Computed values

crystal & space group & case & method & remark & energy of the true interstitial relative to the lowest-energy configuration, in which it occupies a host site [eV] \\
\hline
niobium monocarbide & No. 225 & Na_i diffusion & RPBE on r2SCAN geometries & not checked against measurements; the ideal crystal is unstable in this method & 0.91 \\
tantalum mononitride & No. 189 & Si_i diffusion & RPBE on r2SCAN geometries & not checked against measurements & 2.27 \\